DFT results

compound & system & functional & remark & result \\
\hline
TiN(111) surface with 1 ML of NH at the lattice positions of the next N layer & reaction N-H* + HfCl4 → N-HfCl3* + HCl, lateral cell area 0.93 nm², under 10 Pa of gas & transition-state theory on optB88-vdW//r2SCAN+rVV10 & r2SCAN+rVV10 missed its lab check on sticking probabilities & log10(net TOF / s⁻¹) at 150 °C, without competing reactions 4.2; log10(net TOF / s⁻¹) at 250 °C, without competing reactions 4.1; log10(net TOF / s⁻¹) at 350 °C, without competing reactions 4.1; log10(net TOF / s⁻¹) at 450 °C, without competing reactions 4.0 \\
isolated system of one neutral silver atom and one neutral platinum atom & lowest state found, classical two-body scattering using the repulsive portion of V(R), COM collision energy & scalar-relativistic Hartree-Fock & not checked against measurements & diffusion cross-section Q⁽¹⁾ at E = 100 eV 5.52 Å²; diffusion cross-section Q⁽¹⁾ at E = 300 eV 3.57 Å²; diffusion cross-section Q⁽¹⁾ at E = 1000 eV 2.08 Å²; diffusion cross-section Q⁽¹⁾ at E = 3000 eV 1.18 Å² \\
gas-phase reaction GaEt3(thf) → GaEt3 + THF & thf: tetrahydrofuran & PBE0-D3(BJ) & - & Ga-L bond length in the reactant (L = leaving ligand, bound through O) 2.177 Å; summed Wiberg-Mayer bond order to the departing ligand 0.30; relaxed force constant of the bond that breaks 50 N/m; sum of Bader atomic charges over the leaving ligand in the reactant 0.05 e; vertical electronic dissociation energy (unrelaxed fragments) 78 kJ mol⁻¹ \\
amorphous InGaZnO4 with 12.0 HBr nm⁻² adsorbed on the clean surface & reaction HBr(g) → HBr(surface, split or whole), surface area of 1.16 nm² per cell & r2SCAN+rVV10 & not checked against measurements; a rebuilt layer, which a real surface needn't reach; one patch of a glass that a learned potential made & average reaction energy from zero to this coverage -1.62 eV; mean reaction energy between 7.7 nm⁻² and this coverage -1.17 eV \\
rock salt GaN with Ca on 4.17% of the cation sites and Ta on 2.08% of the cation sites & stress-free, one quasi-random Ga45Ca2TaN48 cell & LDA & the same calculation in r2SCAN+rVV10 missed its lab check & ΔE relative to wurtzite 746.8 meV per formula unit \\
wz-Ga0.75Sc0.25N with a cation-site La concentration of 12.5% & zero pressure, one Ga30Sc12La6N48 SQS, single-domain state & LDA & the same calculation in r2SCAN+rVV10 missed its lab check & piezoelectric coefficient d33 18.9 pm/V; piezoelectric coefficient d31 -7.8 pm/V; piezoelectric coefficient d15 -6.6 pm/V; d33,f piezo coefficient of a clamped thin film (c-axis direction) 10.24 pm/V \\
H interstitial in amorphous In-Ga-Zn-O (In:Ga:Zn = 3:1:2) & 168-atom model no. 7 & DD-PBE0 + transition-state theory with r2SCAN prefactors & a learned potential made the glass; the activation energy is too high, to judge by measurements & Arrhenius Ea of defect diffusivity D, charge +1, 100–400 °C 1.39 eV; log D0 (base 10, D0 in cm²/s) from the Arrhenius relation D = D0 exp(-Ea/kT), q = +1, 100 to 400 °C -0.5 \\
cleavage of hydrogen from surface-bound CH2C(CH2)NH2, with CH2C(CH2)NH and H both staying adsorbed, on CoSi2(111) terminated by silicon & - & r2SCAN+rVV10//rev-vdW-DF2 & not checked against measurements & reaction energy E_rxn, non-interacting separate adsorbates -0.22 eV \\
gas-phase ion-pair formation e⁻ + GeHMeCl → GeHCl⁻ + CH3⁺ + e⁻ & - & ωB97M-V//ωB97X-D3(BJ) & not checked against measurements & thermochemical threshold Eth(0 K) 10.21 eV \\
the gas-phase ion-pair formation e⁻ + InCl3(py) → InCl3⁻ + pyridine⁺ + e⁻ & py: pyridine & r2SCAN-D4//ωB97X-D3(BJ) & not checked against measurements & thermochemical threshold Eth(0 K) 7.70 eV \\
gaseous formaldehyde (HCHO) & O atom (bonded to C), in the isolated-molecule limit & RPBE ΔSCF on r2SCAN+rVV10 geometries & - & O 1s photoelectron peak position on a vacuum-referenced binding-energy scale calibrated with one experimental line 539.46 eV; XPS chemical shift of O 1s vs. O bonded to 2 H in H2O(g) -0.44 eV \\
the reaction SiH3Br* → SiH3* + Br* on Si-terminated Mo3Si(110) & - & rev-vdW-DF2 & it probably has a faster way to split & d(Si–Br) at the transition state for the bond being cleaved 2.80 Å; ν_imag of the transition state (magnitude, slab frozen) 51 cm⁻¹; net QTAIM charge on the adsorbate in the transition state -0.67 e; ZPE correction to the forward barrier -0.02 eV \\
(0001) face of beta-Si3N4 carrying 6.0 NH2 sites and 6.0 NH sites per nm² & band of the scissor of NH2 bonded to two Si (one mode per cell) at the reacting site before the step N-MoCl4* + NH3 → N-MoCl3(NH2)* + HCl (earlier: MoCl5 binds at N-H and loses Cl as HCl; one surface proton had also moved), in-plane cell area of 1.5 nm² & GGA-PBEsol & not checked against measurements & surface-normal component of the infrared intensity per cell 15 km/mol \\
bare (-111) surface of the monoclinic polymorph of ZrO2 & ordered monolayer of the phosphonic acid C6H7O3P (R-PO(OH)2 → RPO3H* + H*, R = phenyl, H* on a surface anion), Γ = 4.51 molecules nm⁻², 2/cell & rev-vdW-DF2 & not checked against measurements & per-molecule reaction energy ΔEr (from the uncoated surface and gaseous reactant, ΔEr < 0 favorable) -2.78 eV; energy change per unit area on reaction of the gas with the uncoated surface (negative if energy is released) -12.5 eV/nm² \\
bare NiAl(110) & surface Al atom (bonded to 6 Ni and 2 Al, and to Cl of the adsorbate; 0.2 Å above the adsorbate-free surface's top heavy atom; one of 2 alike) beside intact adsorbed GaCl3, coverage 1.08 per nm² & PBEsol ΔSCF on r2SCAN+rVV10 geometries & its lab check passed, but had no case like this; at best metastable, as a reacted form is lower & ΔBE(Al 2p3/2) vs. the substrate peak 0.49 eV \\
amorphous Si42C10O64 cell representing H-free SiOC with 9 at.% C & reaction Si-C + NH3 → Si-NH2 + H-C of one molecule with one Si-C bond, at a representative 1.89 Å Si–C bond, with the attacked Si coordinated by 3 O and 1 C, and the leaving C by 4 Si at 107°, 114° and 117° to that bond & r2SCAN+rVV10 & this method missed its lab check on reaction energies; the glass is a bond-switching model & ΔG of reaction at 25 °C, 1 bar per gas 2.23 eV; ΔG of reaction at 400 °C, 1 bar per gas 2.88 eV; ΔG of reaction at 900 °C, 1 bar per gas 3.70 eV \\